Simulation summary

* tetragonal Ti₂InAl (P4/mmm), -0.8% equibiaxial strain in (100): DFT-LDA density of electronic states g(E) within roughly 0.2 eV on either side of the Fermi level 0.817 states/eV per atom, avg. Fermi velocity vF 3.119 10⁵ m/s, strain energy Es 1.558 meV/atom, ⟨σ∥⟩ (tension positive) -1.859 GPa
* Ru7IrNi2 (P3m1): DFT-LDA density of electronic states g(E) within roughly 0.2 eV on either side of the Fermi level 0.965 states/eV per atom
* monoclinic Co₂Pt₂Cu₃ (C2/m): r2SCAN meta-GGA density of electronic states g(E) within roughly 0.2 eV on either side of the Fermi level 0.621 states/eV per atom, electron spin polarization in an energy window around EF -50.08 %, maximum site-projected spin moment 1.996 μ_B
* tetragonal FePt₂Ga (I4/mmm): vdW-DF-C09 density of electronic states g(E) within roughly 0.2 eV on either side of the Fermi level 0.845 states/eV per atom, avg. Fermi velocity vF 2.877 10⁵ m/s, electron spin polarization in an energy window around EF -71.48 %, maximum site-projected spin moment 2.840 μ_B
* Hf2Nb3MoC4 (P3m1), on the lattice of Ti2Nb3MoC4: rMS-RPBEl density of electronic states g(E) within roughly 0.2 eV on either side of the Fermi level 0.640 states/eV per atom
* tetragonal HfTi₄N₅ (I4/mmm): r2SCAN+SOC density of electronic states g(E) within roughly 0.2 eV on either side of the Fermi level 0.411 states/eV per atom
* cubic CuNb (Pm3̄m), fixed CuZr cell: r2SCAN meta-GGA density of electronic states g(E) within roughly 0.2 eV on either side of the Fermi level 0.673 states/eV per atom, avg. Fermi velocity vF 3.362 10⁵ m/s
* tetragonal La₂Pd₄Al₃Si (P4̄m2): optB86b-vdW (remark: doubtful) density of electronic states g(E) within roughly 0.2 eV on either side of the Fermi level 0.629 states/eV per atom
* Ru3Ir2Co5 (P3m1): vdW-DF-cx density of electronic states g(E) within roughly 0.2 eV on either side of the Fermi level 1.091 states/eV per atom, electron spin polarization in an energy window around EF 2.15 %, maximum site-projected spin moment 1.598 μ_B
* tetragonal BaAuZn₂Pb (I4mm), fixed BaAuZn₂Ge cell: DFT-LDA density of electronic states g(E) within roughly 0.2 eV on either side of the Fermi level 0.377 states/eV per atom
* hexagonal Gd₃Pt₂AuIn₃ (P6̄2m), fixed La₃Pt₂AuIn₃ cell: PBEsol+U density of electronic states g(E) within roughly 0.2 eV on either side of the Fermi level 0.628 states/eV per atom, electron spin polarization in an energy window around EF -7.58 %, maximum site-projected spin moment 6.948 μ_B
* trigonal CoCu₂ (P3̄m1): BLYP+SOC density of electronic states g(E) within roughly 0.2 eV on either side of the Fermi level 0.738 states/eV per atom, maximum site-projected spin moment 1.490 μ_B, largest single-atom μ_orb (magnitude) 0.068 μ_B
* orthorhombic BaSr₂Cu₄ (Immm): r2SCAN meta-GGA density of electronic states g(E) within roughly 0.2 eV on either side of the Fermi level 0.515 states/eV per atom
* KTiF2Cl2 (P4/mmm): vdW-DF-cx density of electronic states g(E) within roughly 0.2 eV on either side of the Fermi level 0.416 states/eV per atom, electron spin polarization in an energy window around EF 99.97 %, maximum site-projected spin moment 0.919 μ_B
* PdPt2NiGe2 (P3m1), +3% uniaxial strain along [1-100]: r2SCAN meta-GGA density of electronic states g(E) within roughly 0.2 eV on either side of the Fermi level 0.377 states/eV per atom, strain energy Es 5.129 meV/atom, applied uniaxial stress (σ > 0 for tension) 3.747 GPa
* monoclinic TlGeTe₃ (P2₁/m), pressure: 0.5 GPa: r2SCAN meta-GGA (remark: doubtful: the cells may differ in a second way, such as a distortion that only some of them made, so their differences needn't come from the stated change) density of electronic states g(E) within roughly 0.2 eV on either side of the Fermi level 0.391 states/eV per atom
* tetragonal AgCu₂AsSe₄ (I4̄2m): r2SCAN+D4 density of electronic states g(E) within roughly 0.2 eV on either side of the Fermi level 0.073 states/eV per atom
* rhombohedral In₂B₂P₃Sb (R3m): DFT (PBEsol) density of electronic states g(E) within roughly 0.2 eV on either side of the Fermi level 0.037 states/eV per atom
* trigonal Ta₃CrAl₂C₂ (P3m1): HSE06 hybrid DFT density of electronic states g(E) within roughly 0.2 eV on either side of the Fermi level 0.276 states/eV per atom, Hill shear modulus 129.5 GPa, VRH-averaged elastic modulus E 321.2 GPa, elastic stiffness c11 359.5 GPa, elastic stiffness c12 126.0 GPa, elastic stiffness c13 139.3 GPa
* 1T-palladium diselenide, C2/m starting geometry: r2SCAN-L density of electronic states g(E) within roughly 0.2 eV on either side of the Fermi level 0.404 states/eV per atom, avg. Fermi velocity vF 5.155 10⁵ m/s
* Fe3Co2PtNi2 (Fmmm): DFT-LDA density of electronic states g(E) within roughly 0.2 eV on either side of the Fermi level 0.885 states/eV per atom, electron spin polarization in an energy window around EF -34.80 %, maximum site-projected spin moment 2.713 μ_B
* Nb₂AlC MAX phase: DFT-LDA density of electronic states g(E) within roughly 0.2 eV on either side of the Fermi level 0.397 states/eV per atom
* Ir6InAl (P4/mmm): HSE06 hybrid DFT density of electronic states g(E) within roughly 0.2 eV on either side of the Fermi level 0.718 states/eV per atom
* VNb2TaSi4 (Pmmm), at 12 GPa: r2SCAN meta-GGA density of electronic states g(E) within roughly 0.2 eV on either side of the Fermi level 0.518 states/eV per atom
* tetragonal Zr₂VAg (P4/mmm): DFT (PBEsol) density of electronic states g(E) within roughly 0.2 eV on either side of the Fermi level 1.111 states/eV per atom, avg. Fermi velocity vF 2.844 10⁵ m/s
* NbV2Pb6 (C222): r2SCAN meta-GGA density of electronic states g(E) within roughly 0.2 eV on either side of the Fermi level 0.650 states/eV per atom, electron spin polarization in an energy window around EF 18.68 %, maximum site-projected spin moment 2.696 μ_B
* monoclinic NbMoCr₃C₂ (Cm), +2% uniaxial deformation along [001]: DFT (PBEsol) (remark: doubtful: the average over energy may be far from the value at the Fermi level itself, and can even change the other way) density of electronic states g(E) within roughly 0.2 eV on either side of the Fermi level 0.676 states/eV per atom
* Fe2P-type palladium silicide, +1% equibiaxial strain in (101̄0): r2SCAN+rVV10 density of electronic states g(E) within roughly 0.2 eV on either side of the Fermi level 0.202 states/eV per atom, strain energy Es 1.300 meV/atom, ⟨σ∥⟩ (tension positive) 1.443 GPa
* rocksalt cadmium selenide, -0.75% uniaxial deformation along [001]: AM05 density of electronic states g(E) within roughly 0.2 eV on either side of the Fermi level 0.309 states/eV per atom, avg. Fermi velocity vF 4.108 10⁵ m/s, strain energy Es 0.420 meV/atom, applied uniaxial stress (σ > 0 for tension) -0.711 GPa
* HfZrSi2 (P4/mmm): WC density of electronic states g(E) within roughly 0.2 eV on either side of the Fermi level 0.249 states/eV per atom, avg. Fermi velocity vF 3.811 10⁵ m/s
* tetragonal Pt₄S (P4̄2₁c), pressure: 5 GPa: DFT (PBEsol) density of electronic states g(E) within roughly 0.2 eV on either side of the Fermi level 0.492 states/eV per atom
* cubic MgZnPt₆ (Fm3̄m): DFT (PBEsol) density of electronic states g(E) within roughly 0.2 eV on either side of the Fermi level 0.873 states/eV per atom